Calculated properties

[DD-PBE0] substitutional Cl at the O site in low-density amorphous InGaZnO4 (ρ = 5.53 g/cm³), averaged across sites (remark: a learned potential made the glass; not checked against measurements; the sites that gave a value needn't be typical; some of the neutral vacancies are shallow in r2SCAN, and may ionise in a larger cell): Fermi level, counted upwards from the conduction band minimum, at which the ion takes two electrons and parts into a neutral O vacancy and a distant ion (charge +1) = -0.15 eV